Relaxed structures from a DFT study of interstitial O near the interface of SiO2 on the polar faces of GaN

They can include metastable forms and reference structures, such as a clean host or a free molecule. Learned potentials proposed many of the starting structures, and made any amorphous part.

A periodic cell (Ga79H6N75O74Si33, charge +1, net moment 1 μB), relaxed in r2SCAN:
267
Lattice="11.4786 0 0 -0.4415 11.4701 0 0.483 -0.349 25.1699" pbc="T T T"
N 2.297 8.856 0.43
N 8.451 7.212 0.509
N 4.586 11.12 0.602
N 9.373 4.191 0.696
N 6.243 4.891 0.741
N 3.217 5.74 0.711
N 0.111 6.488 0.706
N 5.403 8.018 0.681
N 1.881 0.467 0.842
N 1.002 3.475 0.844
N 10.701 9.568 0.822
N 7.712 10.361 0.842
N 10.307 1.195 0.903
N 7.188 1.932 0.894
N 4.1 2.728 0.958
Ga 10.246 7.74 1.246
Ga 4.064 9.352 1.212
Ga 3.709 0.888 1.346
Ga 8.009 5.441 1.263
Ga 1.872 7.069 1.256
Ga 7.189 8.555 1.321
Ga 1.021 10.095 1.311
Ga 6.751 0.12 1.383
Ga 8.97 2.439 1.43
Ga 2.754 4.003 1.43
Ga 11.115 4.747 1.353
Ga 4.989 6.212 1.368
Ga 0.557 1.71 1.495
Ga 5.871 3.193 1.516
Ga 9.447 10.894 1.487
N 1.889 7.047 3.244
N 10.241 7.776 3.239
N 4.08 9.32 3.216
N 6.741 0.122 3.344
N 3.668 0.892 3.329
N 11.138 4.724 3.314
N 8.049 5.497 3.254
N 4.975 6.258 3.311
N 7.178 8.538 3.276
N 1.012 10.071 3.277
N 0.574 1.679 3.418
N 8.941 2.439 3.384
N 5.858 3.193 3.433
N 2.757 3.979 3.365
N 9.407 10.845 3.413
Ga 3.205 5.771 3.944
Ga 0.11 6.523 3.896
Ga 8.496 7.263 3.928
Ga 5.402 8.052 3.918
Ga 2.338 8.816 3.925
Ga 10.732 9.539 3.938
Ga 1.902 0.376 3.961
Ga 10.277 1.169 4.015
Ga 7.18 1.901 4.004
Ga 4.073 2.681 3.996
Ga 0.991 3.476 3.991
Ga 9.367 4.241 3.954
Ga 6.305 4.999 3.975
Ga 7.625 10.316 3.966
Ga 4.533 11.08 3.955
N 1.885 0.374 5.92
N 7.162 1.911 5.944
N 4.068 2.69 5.95
N 0.99 3.457 5.926
N 9.363 4.24 5.908
N 6.293 5.001 5.925
N 3.217 5.754 5.896
N 0.118 6.516 5.874
N 8.493 7.273 5.894
N 5.41 8.048 5.895
N 2.34 8.821 5.892
N 10.735 9.549 5.894
N 7.622 10.318 5.926
N 4.533 11.086 5.923
N 10.273 1.156 5.963
Ga 8.93 2.447 6.529
Ga 11.138 4.726 6.526
Ga 1.895 7.031 6.501
Ga 10.258 7.782 6.529
Ga 9.403 10.812 6.538
Ga 6.741 0.123 6.567
Ga 3.643 0.891 6.551
Ga 0.579 1.667 6.554
Ga 5.848 3.215 6.551
Ga 2.742 3.985 6.562
Ga 8.045 5.505 6.58
Ga 4.971 6.27 6.568
Ga 7.174 8.54 6.564
Ga 4.099 9.31 6.575
Ga 1.001 10.07 6.567
N 1.923 7.026 8.434
N 6.749 0.127 8.528
N 3.638 0.899 8.509
N 0.586 1.651 8.51
N 8.915 2.443 8.457
N 5.842 3.224 8.499
N 2.712 3.985 8.51
N 11.136 4.695 8.474
N 8.03 5.497 8.544
N 4.976 6.266 8.536
N 10.252 7.774 8.485
N 7.182 8.54 8.531
N 0.999 10.069 8.55
N 9.423 10.793 8.492
N 4.113 9.314 8.558
Ga 10.255 1.154 9.018
Ga 0.152 6.5 8.997
Ga 7.16 1.938 9.12
Ga 4.057 2.714 9.088
Ga 9.365 4.207 9.126
Ga 2.324 8.779 9.143
Ga 4.529 11.13 9.146
Ga 1.903 0.384 9.185
Ga 0.965 3.431 9.19
Ga 6.264 4.986 9.223
Ga 3.206 5.751 9.181
Ga 8.499 7.269 9.194
Ga 5.444 8.021 9.213
Ga 10.727 9.516 9.203
Ga 7.66 10.322 9.156
N 10.155 1.164 10.893
N 0.222 6.489 10.865
N 4.048 2.763 10.967
N 7.115 1.948 11.069
N 9.349 4.196 11.068
N 3.227 5.719 11.108
N 2.363 8.747 11.095
N 7.727 10.334 11.103
N 4.531 11.144 11.133
N 1.621 0.207 11.179
N 0.886 3.379 11.212
N 6.235 4.993 11.236
N 8.485 7.251 11.17
N 5.461 8.049 11.234
N 10.722 9.412 11.253
Ga 4.102 9.337 11.511
Ga 11.105 4.811 11.607
Ga 6.829 0.137 11.686
Ga 8.89 2.418 11.674
Ga 5.782 3.193 11.707
Ga 10.316 7.538 11.678
Ga 9.511 10.877 11.678
Ga 0.325 1.57 11.781
Ga 2.716 3.937 11.806
Ga 8.025 5.453 11.783
Ga 1.888 6.947 11.791
Ga 7.252 8.598 11.893
Ga 1.006 9.879 11.938
Ga 4.046 1.139 11.969
Ga 4.905 6.267 11.966
O 2.274 0.875 12.364
O 10.627 6.03 13.052
O 10.926 0.339 13.182
O 5.047 2.149 13.255
H 2.717 3.905 13.331
H 1.695 6.868 13.304
O 6.642 -0.161 13.43
O 8.931 2.02 13.443
O 8.191 5.303 13.573
O 7.409 8.945 13.679
O 1.446 9.693 13.668
O 4.824 6.359 13.788
Si 9.803 0.948 14.271
Si 9.612 5.581 14.262
Si 7.065 10.36 14.405
O 8.483 11.136 14.751
Si 5.028 2.483 14.875
O 6.111 3.692 14.94
O 3.213 8.092 14.889
Si 2.395 9.49 14.943
O 3.536 10.666 14.945
O 10.167 4.261 14.982
Si 3.959 6.674 15.122
O 3.556 2.948 15.342
O 2.824 5.504 15.308
O 9.65 6.846 15.273
O 10.586 1.692 15.471
O 1.011 3.496 15.691
O 6.087 10.239 15.703
O 5.458 1.208 15.751
Si 2.514 4.043 15.936
Si 10.92 3.211 15.953
Si 4.73 11.09 15.976
O 7.413 5.874 16.062
Si 6.831 4.351 16.228
O 1.56 9.555 16.31
O 4.811 6.777 16.536
Si 8.562 6.981 16.454
O 8.219 8.559 16.65
O 7.956 3.318 16.735
O 10.526 9.904 16.858
O 5.678 4.464 17.366
O 10.397 3.356 17.496
O 2.659 4.153 17.518
Si 0.514 9.604 17.515
Si 9.046 9.686 17.492
O 4.228 10.817 17.486
O 8.134 11.011 17.681
Si 5.301 5.965 17.88
O 9.158 6.516 17.884
Si 8.867 3.225 18.082
O 0.527 8.179 18.307
O 0.941 10.803 18.537
O 6.636 6.476 18.698
O 8.601 1.846 18.862
Si 2.774 4.901 18.928
O 4.086 5.863 18.934
Si 4.889 -0.155 19.014
Si 8.027 0.342 18.999
O 9.392 9.222 19.013
O 6.434 0.297 19.128
O 8.403 4.402 19.106
Si 8.17 6.011 19.073
O 1.48 5.827 19.214
O 4.005 1.185 19.267
Si 1.004 7.323 19.602
O 2.937 3.686 19.961
O 4.045 10.079 20.012
Si 1.208 -0.111 20.057
O 2.275 8.086 20.245
O 1.646 1.436 20.253
Si 3.13 2.121 20.27
O 8.156 11.093 20.345
Si 9.446 10.126 20.365
O 8.618 6.657 20.474
O 10.709 11.126 20.481
O 11.253 7.154 20.664
Si 2.882 9.413 20.942
O 1.706 10.517 21.067
Si 9.794 7.391 21.311
O 9.505 8.978 21.488
O 3.942 2.186 21.666
O 5.397 0.058 22.32
O 3.255 8.968 22.473
Si 4.821 1.478 22.793
O 9.684 6.771 22.834
O 5.727 8.959 23.401
O 4.923 4.466 23.497
O 11.067 4.578 23.533
O 1.139 7.635 23.486
O 9.766 2.223 23.619
O 6.027 2.254 23.566
O 8.371 4.421 23.62
O 2.326 5.027 23.557
O 6.976 6.557 23.65
O 1.12 1.194 23.727
O 7.783 -0.242 23.805
O 4.279 6.901 23.784
O 8.307 8.637 23.826
Si 2.287 8.704 23.769
Ga 5.599 10.695 23.786
O 9.909 10.651 23.826
O 3.706 0.992 23.932
Ga 0.761 5.893 23.91
Si 8.532 7.053 23.936
O 1.609 10.19 23.877
Si 9.793 3.764 24.038
Ga 6.615 4.033 23.96
Ga 10.854 0.893 24.095
Si 3.772 5.378 24.084
Si 5.736 7.556 24.078
Si 2.301 0.268 24.25
Si 8.441 10.171 24.239
H 7.65 1.547 25.038
H 1.494 3.071 24.99
H 11.131 9.342 24.975
H 4.663 2.404 25.113

A periodic cell (Ga79H6N75O74Si33, charge +2), relaxed in r2SCAN:
267
Lattice="11.4786 0 0 -0.4415 11.4701 0 0.483 -0.349 25.1699" pbc="T T T"
N 2.296 8.858 0.428
N 8.449 7.214 0.509
N 4.585 11.123 0.602
N 9.371 4.194 0.699
N 6.241 4.894 0.743
N 3.216 5.744 0.712
N 0.109 6.491 0.705
N 5.401 8.02 0.68
N 1.88 0.471 0.842
N 1.001 3.478 0.846
N 10.7 9.57 0.822
N 7.71 10.363 0.843
N 10.306 1.197 0.904
N 7.186 1.936 0.894
N 4.098 2.731 0.958
Ga 10.243 7.743 1.241
Ga 4.062 9.355 1.207
Ga 3.707 0.89 1.342
Ga 11.114 4.752 1.349
Ga 8.007 5.446 1.261
Ga 1.869 7.073 1.25
Ga 7.188 8.557 1.316
Ga 1.019 10.098 1.306
Ga 6.75 0.122 1.379
Ga 8.969 2.442 1.426
Ga 2.752 4.008 1.428
Ga 4.987 6.217 1.366
Ga 0.555 1.713 1.49
Ga 5.869 3.197 1.513
Ga 9.445 10.897 1.482
N 1.888 7.049 3.245
N 10.24 7.777 3.238
N 4.08 9.321 3.216
N 6.74 0.124 3.343
N 3.667 0.895 3.329
N 11.137 4.726 3.315
N 8.048 5.498 3.256
N 4.975 6.26 3.312
N 7.177 8.539 3.276
N 1.011 10.073 3.276
N 0.573 1.681 3.418
N 8.94 2.44 3.385
N 5.857 3.195 3.433
N 2.757 3.981 3.367
N 9.406 10.847 3.411
Ga 3.204 5.773 3.944
Ga 0.11 6.525 3.893
Ga 8.496 7.264 3.927
Ga 5.402 8.054 3.918
Ga 2.338 8.817 3.923
Ga 10.732 9.54 3.934
Ga 1.902 0.376 3.958
Ga 10.277 1.168 4.012
Ga 7.18 1.9 4.003
Ga 4.073 2.681 3.996
Ga 0.99 3.477 3.99
Ga 9.366 4.241 3.953
Ga 6.304 5 3.975
Ga 7.625 10.315 3.963
Ga 4.533 11.08 3.953
N 1.885 0.376 5.92
N 7.162 1.912 5.944
N 0.991 3.46 5.929
N 9.363 4.242 5.909
N 6.293 5.002 5.927
N 3.217 5.756 5.899
N 0.118 6.518 5.874
N 8.493 7.274 5.894
N 5.41 8.049 5.896
N 2.34 8.823 5.893
N 10.735 9.551 5.893
N 7.621 10.319 5.924
N 4.532 11.087 5.923
N 10.272 1.157 5.962
N 4.068 2.692 5.951
Ga 8.93 2.45 6.53
Ga 11.138 4.73 6.526
Ga 1.893 7.036 6.501
Ga 10.256 7.786 6.528
Ga 9.401 10.814 6.539
Ga 6.74 0.125 6.568
Ga 3.643 0.893 6.553
Ga 0.578 1.669 6.555
Ga 5.848 3.217 6.554
Ga 2.742 3.988 6.565
Ga 8.045 5.507 6.582
Ga 4.97 6.273 6.571
Ga 7.172 8.542 6.565
Ga 4.099 9.313 6.577
Ga 0.999 10.073 6.567
N 1.925 7.025 8.438
N 6.749 0.126 8.529
N 3.638 0.898 8.511
N 0.586 1.651 8.511
N 8.915 2.443 8.458
N 5.844 3.223 8.501
N 2.713 3.984 8.515
N 11.137 4.696 8.477
N 8.03 5.496 8.545
N 4.976 6.264 8.542
N 10.253 7.774 8.484
N 7.183 8.539 8.531
N 1 10.068 8.55
N 9.424 10.792 8.491
N 4.115 9.313 8.559
Ga 10.256 1.152 9.022
Ga 0.151 6.502 8.997
Ga 7.161 1.935 9.125
Ga 4.061 2.711 9.093
Ga 9.366 4.205 9.13
Ga 2.327 8.781 9.143
Ga 1.904 0.383 9.19
Ga 0.965 3.428 9.195
Ga 6.267 4.982 9.229
Ga 3.207 5.749 9.183
Ga 8.5 7.268 9.196
Ga 5.447 8.021 9.219
Ga 10.728 9.516 9.206
Ga 7.662 10.321 9.159
Ga 4.531 11.129 9.151
N 10.158 1.164 10.895
N 0.226 6.49 10.866
N 4.053 2.759 10.972
N 7.119 1.945 11.07
N 9.354 4.195 11.069
N 3.233 5.71 11.117
N 2.367 8.745 11.096
N 7.729 10.332 11.104
N 4.533 11.143 11.135
N 1.621 0.208 11.179
N 0.887 3.378 11.217
N 6.239 4.988 11.238
N 8.488 7.248 11.169
N 5.462 8.046 11.235
N 10.723 9.41 11.252
Ga 4.107 9.337 11.522
Ga 11.107 4.811 11.616
Ga 6.832 0.135 11.693
Ga 8.892 2.418 11.68
Ga 5.787 3.189 11.72
Ga 10.315 7.538 11.687
Ga 9.51 10.877 11.685
Ga 0.325 1.568 11.793
Ga 2.719 3.927 11.806
Ga 8.027 5.452 11.788
Ga 1.891 6.951 11.779
Ga 7.253 8.596 11.898
Ga 1.005 9.881 11.939
Ga 4.05 1.133 11.981
Ga 4.915 6.265 11.973
O 2.274 0.874 12.363
O 10.634 6.039 13.053
O 10.927 0.338 13.182
O 5.055 2.145 13.256
H 2.722 3.881 13.334
H 1.712 6.845 13.3
O 6.638 -0.181 13.43
O 8.927 2.01 13.443
O 8.201 5.298 13.572
O 7.414 8.934 13.681
O 1.447 9.687 13.663
O 4.837 6.356 13.789
Si 9.802 0.944 14.278
Si 9.619 5.58 14.268
Si 7.066 10.348 14.411
O 8.484 11.127 14.746
Si 5.035 2.479 14.881
O 6.115 3.689 14.939
O 3.202 8.078 14.867
Si 2.395 9.484 14.943
O 3.541 10.653 14.942
O 10.183 4.255 14.969
Si 3.959 6.666 15.117
O 3.56 2.941 15.338
O 2.822 5.49 15.275
O 9.654 6.842 15.277
O 10.584 1.688 15.473
O 5.462 1.199 15.748
O 1.017 3.482 15.689
O 6.087 10.228 15.706
Si 2.516 4.036 15.931
Si 10.924 3.207 15.955
Si 4.73 11.081 15.979
O 7.411 5.878 16.055
Si 6.834 4.354 16.229
O 1.56 9.544 16.307
O 4.798 6.77 16.535
Si 8.562 6.983 16.455
O 8.221 8.56 16.643
O 7.962 3.323 16.731
O 10.527 9.904 16.857
O 5.678 4.465 17.363
O 10.399 3.36 17.494
O 2.667 4.176 17.507
Si 0.513 9.601 17.515
Si 9.046 9.686 17.491
O 4.223 10.813 17.486
O 8.136 11.011 17.677
Si 5.3 5.963 17.883
O 9.157 6.517 17.884
Si 8.869 3.227 18.082
O 0.526 8.178 18.307
O 0.945 10.8 18.534
O 6.636 6.478 18.694
O 8.602 1.846 18.857
Si 2.774 4.908 18.927
O 4.088 5.866 18.939
Si 4.89 -0.154 19.013
Si 8.028 0.343 18.995
O 9.389 9.219 19.012
O 6.434 0.299 19.12
O 8.402 4.403 19.105
Si 8.169 6.011 19.074
O 1.479 5.828 19.217
O 4.005 1.184 19.267
Si 1.003 7.325 19.603
O 2.934 3.684 19.949
O 4.047 10.082 20.016
Si 1.206 -0.112 20.053
O 1.64 1.436 20.248
O 2.274 8.087 20.248
Si 3.123 2.121 20.262
O 8.153 11.094 20.342
Si 9.442 10.126 20.362
O 8.616 6.656 20.477
O 10.708 11.123 20.478
O 11.253 7.157 20.667
Si 2.881 9.416 20.939
O 1.705 10.521 21.067
Si 9.792 7.394 21.308
O 9.498 8.98 21.49
O 3.928 2.189 21.666
O 5.408 0.072 22.316
O 3.254 8.977 22.474
Si 4.812 1.485 22.786
O 9.686 6.774 22.836
O 5.721 8.963 23.402
O 4.921 4.467 23.498
O 11.07 4.573 23.538
O 1.137 7.637 23.487
O 9.754 2.222 23.63
O 6.016 2.265 23.565
O 8.373 4.431 23.624
O 2.322 5.025 23.561
O 1.118 1.202 23.732
O 6.973 6.556 23.65
O 7.78 -0.238 23.811
O 4.278 6.901 23.782
O 8.297 8.637 23.83
Si 2.283 8.709 23.763
Ga 5.596 10.698 23.781
O 9.908 10.651 23.831
O 3.707 0.985 23.93
Ga 0.756 5.896 23.901
Si 8.531 7.053 23.932
O 1.599 10.191 23.881
Si 9.791 3.766 24.038
Ga 6.617 4.046 23.955
Ga 10.851 0.894 24.087
Si 3.767 5.38 24.083
Si 5.734 7.558 24.074
Si 2.297 0.27 24.247
Si 8.439 10.171 24.237
H 7.651 1.55 25.037
H 1.492 3.077 24.991
H 11.129 9.344 24.975
H 4.66 2.408 25.112

A periodic cell (Ga79H6N75O74Si33, charge +2), relaxed in r2SCAN:
267
Lattice="11.4786 0 0 -0.4415 11.4701 0 0.483 -0.349 25.1699" pbc="T T T"
N 2.294 8.846 0.43
N 8.452 7.201 0.507
N 4.583 11.114 0.591
N 9.375 4.183 0.696
N 6.242 4.881 0.742
N 3.214 5.731 0.712
N 0.112 6.479 0.711
N 5.403 8.01 0.68
N 1.883 0.463 0.833
N 1.004 3.468 0.844
N 10.703 9.562 0.815
N 7.712 10.351 0.835
N 10.309 1.189 0.901
N 7.189 1.925 0.889
N 4.102 2.722 0.962
Ga 10.247 7.734 1.238
Ga 4.065 9.347 1.2
Ga 3.711 0.882 1.335
Ga 8.007 5.431 1.255
Ga 1.874 7.06 1.253
Ga 7.19 8.547 1.311
Ga 1.022 10.092 1.3
Ga 6.749 0.112 1.364
Ga 8.97 2.43 1.421
Ga 2.755 3.995 1.429
Ga 11.116 4.738 1.35
Ga 4.989 6.202 1.359
Ga 0.558 1.703 1.487
Ga 5.872 3.185 1.514
Ga 9.447 10.888 1.474
N 1.892 7.042 3.246
N 10.245 7.772 3.235
N 4.083 9.315 3.209
N 6.744 0.117 3.333
N 3.671 0.889 3.327
N 11.141 4.719 3.317
N 8.052 5.492 3.252
N 4.976 6.252 3.309
N 7.183 8.532 3.27
N 1.016 10.068 3.27
N 0.578 1.677 3.417
N 8.944 2.435 3.381
N 5.859 3.187 3.436
N 2.759 3.975 3.371
N 9.412 10.842 3.405
Ga 1.905 0.372 3.944
Ga 9.368 4.236 3.944
Ga 3.208 5.768 3.936
Ga 0.113 6.52 3.884
Ga 8.501 7.258 3.916
Ga 5.406 8.047 3.898
Ga 2.342 8.812 3.909
Ga 10.736 9.536 3.922
Ga 7.629 10.312 3.944
Ga 4.537 11.074 3.936
Ga 10.279 1.165 4
Ga 7.185 1.895 3.988
Ga 4.075 2.676 3.987
Ga 0.993 3.473 3.986
Ga 6.309 4.994 3.96
N 1.891 0.372 5.914
N 7.172 1.907 5.935
N 0.995 3.458 5.939
N 9.368 4.236 5.907
N 6.299 4.995 5.92
N 3.221 5.754 5.903
N 0.123 6.514 5.873
N 8.504 7.269 5.891
N 5.42 8.042 5.882
N 2.345 8.817 5.886
N 10.744 9.549 5.887
N 7.632 10.316 5.91
N 4.54 11.079 5.915
N 10.28 1.155 5.959
N 4.07 2.686 5.959
Ga 6.753 0.117 6.537
Ga 3.649 0.877 6.529
Ga 0.584 1.659 6.53
Ga 8.937 2.443 6.515
Ga 5.86 3.207 6.524
Ga 2.749 3.987 6.542
Ga 11.137 4.731 6.508
Ga 4.983 6.268 6.542
Ga 1.895 7.033 6.487
Ga 10.269 7.784 6.512
Ga 7.183 8.54 6.536
Ga 4.108 9.299 6.547
Ga 1.01 10.068 6.546
Ga 9.411 10.809 6.515
Ga 8.052 5.501 6.563
N 1.917 7.037 8.437
N 6.764 0.122 8.506
N 3.645 0.879 8.505
N 0.597 1.655 8.512
N 8.923 2.442 8.456
N 5.848 3.212 8.49
N 2.722 3.997 8.544
N 11.13 4.71 8.479
N 8.031 5.497 8.54
N 4.988 6.266 8.528
N 10.273 7.787 8.48
N 7.195 8.547 8.511
N 4.124 9.294 8.542
N 1.014 10.078 8.539
N 9.436 10.797 8.48
Ga 10.258 1.153 8.996
Ga 4.077 2.689 9.013
Ga 0.151 6.512 9.008
Ga 7.17 1.925 9.101
Ga 0.941 3.44 9.105
Ga 9.359 4.208 9.116
Ga 3.221 5.801 9.133
Ga 8.515 7.28 9.149
Ga 2.332 8.791 9.127
Ga 7.674 10.326 9.132
Ga 4.557 11.101 9.095
Ga 1.895 0.379 9.186
Ga 6.266 4.972 9.198
Ga 5.47 8.021 9.184
Ga 10.746 9.535 9.179
N 10.237 1.173 10.883
N 0.216 6.498 10.89
N 4.01 2.714 10.957
N 7.129 1.929 11.056
N 9.348 4.193 11.071
N 3.229 5.77 11.13
N 8.521 7.272 11.116
N 2.372 8.78 11.089
N 7.744 10.354 11.083
N 4.55 11.117 11.103
N 1.918 0.395 11.242
N 6.208 4.936 11.215
N 5.499 8.034 11.231
N 0.903 3.417 11.324
N 10.8 9.486 11.258
Ga 2.704 3.989 11.381
Ga 4.131 9.308 11.481
Ga 3.727 0.966 11.649
Ga 8.918 2.397 11.639
Ga 11.069 4.841 11.646
Ga 10.335 7.603 11.644
Ga 6.815 0.134 11.685
Ga 0.423 1.529 11.725
Ga 5.764 3.108 11.706
Ga 8.009 5.467 11.704
Ga 9.531 10.893 11.652
Ga 1.867 7.012 11.801
Ga 7.302 8.606 11.86
Ga 1.106 10.03 11.903
Ga 4.963 6.261 11.952
O 10.585 5.981 13.106
O 11.017 0.396 13.197
O 4.975 2.078 13.213
H 1.642 6.982 13.311
O 6.721 -0.173 13.44
O 8.929 1.995 13.412
O 8.024 5.596 13.497
O 7.571 8.961 13.634
O 1.598 9.984 13.644
O 4.809 6.324 13.779
Si 9.859 0.984 14.248
Si 9.438 5.67 14.235
Si 7.179 10.347 14.383
O 3.303 8.238 14.749
Si 5.309 2.273 14.785
O 8.567 11.169 14.773
O 6.172 3.636 14.882
Si 2.474 9.627 14.934
H 2.036 2.343 15.026
O 2.712 3.047 14.985
O 9.66 4.253 14.986
O 3.629 10.778 15.049
Si 3.984 6.813 15.068
O 2.742 5.702 15.245
O 9.626 6.869 15.309
O 10.634 1.834 15.418
O 3.837 2.356 15.656
O 0.583 4.057 15.67
O 6.197 10.114 15.667
O 5.821 1.118 15.767
Si 10.59 3.373 15.95
Si 2.087 4.464 15.963
Si 4.909 11.026 16.026
O 7.398 5.863 16.07
Si 6.774 4.357 16.221
O 1.59 9.547 16.272
O 4.771 6.903 16.503
Si 8.547 6.978 16.502
O 8.233 8.555 16.728
O 7.769 3.277 16.876
O 10.552 9.895 16.866
O 5.522 4.542 17.23
O 2.515 4.224 17.442
O 10.209 3.429 17.52
Si 0.55 9.577 17.501
Si 9.084 9.689 17.542
O 4.406 10.764 17.524
O 8.176 11.02 17.747
Si 5.243 6.033 17.823
O 9.114 6.458 17.922
Si 8.718 3.238 18.197
O 0.564 8.13 18.258
O 0.991 10.763 18.528
O 6.572 6.493 18.665
O 4.009 5.91 18.849
Si 2.746 4.902 18.917
O 8.585 1.848 18.97
Si 4.962 -0.231 19.076
Si 8.07 0.321 19.092
Si 8.092 6.031 19.117
O 9.46 9.222 19.05
O 8.261 4.417 19.21
O 1.442 5.782 19.247
O 6.486 0.25 19.251
O 4.049 1.096 19.271
Si 0.977 7.301 19.601
O 3.029 3.628 19.821
Si 1.271 -0.124 20.048
O 4.088 9.973 20.008
O 1.695 1.431 20.212
Si 3.195 2.079 20.248
O 2.236 8.065 20.252
Si 9.52 10.121 20.411
O 8.229 11.081 20.417
O 8.539 6.726 20.488
O 10.779 11.124 20.488
O 11.2 7.117 20.617
Si 2.903 9.366 20.955
O 1.78 10.525 21.056
Si 9.772 7.383 21.323
O 9.571 8.976 21.528
O 3.991 2.209 21.638
O 5.335 0.031 22.315
O 3.257 8.906 22.472
Si 4.837 1.476 22.794
O 9.667 6.737 22.824
O 5.732 8.947 23.394
O 4.916 4.45 23.501
O 11.066 4.574 23.533
O 2.325 5.029 23.548
O 1.119 7.636 23.495
O 6.057 2.225 23.564
O 9.764 2.218 23.615
O 8.366 4.418 23.631
O 6.969 6.547 23.647
O 1.112 1.179 23.713
O 7.781 -0.259 23.793
O 4.275 6.895 23.794
O 8.318 8.619 23.82
Si 2.287 8.688 23.775
O 9.907 10.644 23.822
Ga 5.595 10.688 23.758
O 3.688 1.046 23.926
Ga 0.761 5.886 23.917
Si 8.524 7.032 23.937
O 1.648 10.191 23.859
Si 9.79 3.759 24.038
Ga 6.605 3.996 23.956
Ga 10.849 0.886 24.091
Si 3.774 5.367 24.082
Si 5.733 7.547 24.075
Si 2.309 0.275 24.238
Si 8.439 10.156 24.23
H 7.641 1.548 25.032
H 1.499 3.068 24.99
H 11.13 9.333 24.968
H 4.661 2.401 25.116
